DFT results

wurtzite AlN doped with 25% Er on the cation sites, zero stress, one Al₃₆Er₁₂N₄₈ special quasirandom structure (SQS), single-domain | HSE06 (remark: not checked against measurements) | elastic modulus C11: 294 GPa | elastic modulus C12: 134 GPa | elastic modulus C13: 120 GPa | elastic modulus C33: 262 GPa | elastic modulus C44: 91 GPa
Mg/Ge co-substituted wurtzite AlN with cation-site fractions of 8.33% Mg and 8.33% Ge, zero stress, one Al₄₀Mg₄Ge₄N₄₈ special quasirandom structure (SQS), single-domain | r²SCAN+rVV10 (remark: not checked against measurements) | elastic modulus C11: 384 GPa | elastic modulus C12: 134 GPa | elastic modulus C13: 104 GPa | elastic modulus C33: 360 GPa | elastic modulus C44: 114 GPa